{"formula": "Cs2Tl2TeSe2", "sg": "C2/m, no. 12", "xc": "r2SCAN+rVV10", "theoretical smallest valence-to-conduction band separation at the same k-point [eV]": 0.52, "theoretical E_gap with SO coupling [eV]": 0.46}
{"formula": "Ti2Ru", "sg": "I4/mmm, no. 139", "xc": "r2SCAN", "remark": "metallic, and in good metals electrons carry most of the heat", "carrier thermal conductivity at 300 K according to the Wiedemann–Franz law [W/(m·K)]": 32, "bulk modulus divided by modulus of rigidity": 1.98, "longitudinal wave speed cL [km s⁻¹]": 6.38, "shear-wave speed cs [km s⁻¹]": 3.50, "vm [km s⁻¹]": 3.90, "Debye temperature θD [K]": 470, "κph,min [W/(m·K)]": 1.2}